Calculated properties

Sn_6 on α-cristobalite SiO2(101) with 4.9 F/nm², minimum-energy piled-up or vertical arrangement by r2SCAN+rVV10 => r_min(Sn-Sn) within the cluster 2.87 Å, distance to the nearest surface F atom 3.55 Å, Bader charge transfer from the cluster to the support (positive when the cluster loses electrons) 0.11 e, cluster net spin magnetic moment from Hirshfeld analysis 0.0 μ_B, E_adh (vs. isolated cluster at its as-adsorbed geometry, positive if bound) 0.49 eV
tin cluster (n = 3) on a bare alpha-phase Al2O3(0001) substrate, minimum-energy piled-up or vertical arrangement by r2SCAN+rVV10 => r_min(Sn-Sn) within the cluster 2.67 Å, distance to the nearest surface O atom 2.18 Å, Bader charge transfer from the cluster to the support (positive when the cluster loses electrons) 0.01 e, cluster net spin magnetic moment from Hirshfeld analysis 0.0 μ_B, E_adh (vs. isolated cluster at its as-adsorbed geometry, positive if bound) 1.91 eV
6-atom Sn cluster on the Ti(0001) surface, minimum-energy piled-up or vertical arrangement by PBEsol (remark: the program warned about an electronic state; the slab's magnetism may be an artefact) => r_min(Sn-Sn) within the cluster 2.91 Å, distance to the nearest surface Ti atom 2.59 Å, cluster net spin magnetic moment from Hirshfeld analysis 0.0 μ_B, E_adh (vs. isolated cluster at its as-adsorbed geometry, positive if bound) 15.08 eV
Sn_n (n = 4) on O-precovered Ru(0001) (¼ ML O in hcp hollows, 2×2 periodicity), minimum-energy piled-up or vertical arrangement by r2SCAN+rVV10 (remark: the slab's magnetism may be an artefact) => r_min(Sn-Sn) within the cluster 2.93 Å, distance to the nearest surface Ru atom 2.60 Å, Bader charge transfer from the cluster to the support (positive when the cluster loses electrons) 1.21 e, cluster net spin magnetic moment from Hirshfeld analysis 0.0 μ_B, E_adh (vs. isolated cluster at its as-adsorbed geometry, positive if bound) 8.62 eV
4-atom Sn cluster on the Ta(110) surface, minimum-energy piled-up or vertical arrangement by r2SCAN+rVV10 => r_min(Sn-Sn) within the cluster 2.92 Å, distance to the nearest surface Ta atom 2.77 Å, Bader charge transfer from the cluster to the support (positive when the cluster loses electrons) -0.93 e, cluster net spin magnetic moment from Hirshfeld analysis 0.0 μ_B, E_adh (vs. isolated cluster at its as-adsorbed geometry, positive if bound) 9.36 eV
5-atom Sn cluster on the Mo(110) surface, minimum-energy piled-up or vertical arrangement by r2SCAN+rVV10 => r_min(Sn-Sn) within the cluster 2.93 Å, distance to the nearest surface Mo atom 2.67 Å, Bader charge transfer from the cluster to the support (positive when the cluster loses electrons) -0.35 e, cluster net spin magnetic moment from Hirshfeld analysis 0.0 μ_B, E_adh (vs. isolated cluster at its as-adsorbed geometry, positive if bound) 11.23 eV